Simulation summary

formula & space group & system & theory & remark & result \\
\hline
a-In2O3 & - & O atom (neighbours In at 2.16 Å (which has 5 O), In at 2.16 Å (5 O), In at 2.23 Å (5 O), In at 2.28 Å (5 O); 2.29 Å from the defect) at an O vacancy (charge +2; the missing O was bonded to 4 In; nearest metals In at 2.2 Å, In at 2.4 Å, In at 2.4 Å, In at 2.7 Å and In at 4.0 Å), 1 eV broadening applied, energy calibrant: measured ZnO peak & r2SCAN with half a core hole & such values missed their lab check; a learned potential made the glass & oxygen K-edge photoabsorption onset (defined by σ reaching 0.25 Mb) 531.43 eV; O K-edge absorption centroid position in the 528–548 eV window 538.32 eV; O K-edge XANES peak energy (peak 1 of 2) 533.8 eV; photon energy of O K-edge absorption peak 2 of 2 539.0 eV \\
surface reaction SiH3SiH2SiH2_ads → SiH2SiH2_ads + SiH3_ads on Mo5Si3(110), Si termination & - & - & RPBE//rev-vdW-DF2 & a bond is so stretched that an adsorbate may be little more than its pieces & ETS − EIS, with the adsorbed reactant as initial state 0.30 eV \\
perovskite SrTiO3 with 2 Nb for Ti and 1 Sr vacancy in 4 formula units & - & lowest arrangement found, stress-free, space group C2 & DD-PBE0 on r2SCAN+rVV10 geometries & not checked against measurements & calculated bandgap 3.50 eV \\
freestanding HfO2 membrane with (110) faces and 8 cation layers, derived from the polar oIII polymorph (Pca2_1) & - & [001] polar axis, added O coverage of 3 per 36 Å² on each face, bound as peroxide & r2SCAN+rVV10 & not checked against measurements & cation layer 7–8 spacing change vs. bulk (layer 1 on the higher-E_vac side) -0.2 % \\
clean (110) surface of tungsten & - & C atom (in C2H6Si; bonded to 3 H and Si) of the adsorbed product of the step SiMe3* → SiMe2* + Me* (earlier: SiMe3(NMe2) dissociates at its bond to NMe2), coverage = 0.88/nm2 & r2SCAN ΔSCF on r2SCAN+rVV10 geometries & not checked against measurements; the product may have lower forms & C 1s core-level shift vs. C bound to 3 H and Si in gas-phase DMATMS after adding the work function of the adsorbate-free surface -0.89 eV; initial-state contribution to ΔEB(C 1s), referred to the vacuum level by adding the adsorbate-free slab's work function, relative to the C site with one Si and 3 H neighbors in (CH3)3SiN(CH3)2(g) 1.44 eV; final-state contribution to the C 1s core-level shift relative to C bonded to 3 H and Si in gas-phase SiMe3(NMe2) (work function of the adsorbate-free surface added) -2.33 eV \\
4H-silicon carbide & No. 186 & defect pair of the F interstitial and a missing Si atom, 4H polytype, charge -1, spin 1, on the hexagonal site of Si, about Cs symmetry, nucleus: Si with 4 C at 1.82 to 1.90 Å, 1.82 Å from the atom with the most spin & HSE06 & - & Voronoi spin population of the atom 0.008 electrons; local s-channel spin population (PAW-sphere projection) -0.003 electrons; site-projected net spin of p character (PAW sphere) -0.005 electrons; atomic d spin population ρd (PAW sphere) 0.008 electrons \\
bare C54-TiSi2(001) slab & - & tricarbonyl(trimethylenemethane)ruthenium adsorbed on a full inhibitor layer of (dimethylamino)trimethylsilane (bound by SiMe3(NMe2) → SiC3H9* + C2H6N*; 1.3 per nm²), 1.57 nm² of surface per supercell & rev-vdW-DF2//r2SCAN+rVV10 & not checked against measurements; the slab has a lower form & E_ads of the molecule (negative = bound) -0.57 eV \\
the reaction CH3C* → CH2C* + H* on Al-terminated RuAl(100) & - & - & RPBE//rev-vdW-DF2 & - & ETS − EIS, with the adsorbed reactant as initial state 0.79 eV \\